Computed values

We ran transition-state theory on r2SCAN+rVV10 on the reaction O-H* + Ru(EtCp)2 → O-Ru(EtCp)* + EtCpH (Ru(EtCp)2 = bis(ethylcyclopentadienyl)ruthenium) at a full inhibitor layer of acetic acid (bound by AcOH + OH* → C2H3O2* + H2O; 4.1 per nm²), less one molecule per cell, on native oxide of molybdenum, modeled as amorphous MoO3 with 4.1 OH per nm² (at a gas pressure of 10 Pa, in a 1.46 nm² simulation cell) (remark: not checked against measurements; one patch of a glass that a learned potential made; the reference layer relaxed to a lower form; with estimated vibrations) and found that its Arrhenius activation energy for product desorption into the gas phase at 250 °C is 1.43 eV, its log10 of the product desorption prefactor in s⁻¹ (250 °C) is 18.7 and its 250 °C desorption rate constant of the gaseous product, as log10(k/s⁻¹) is 4.9.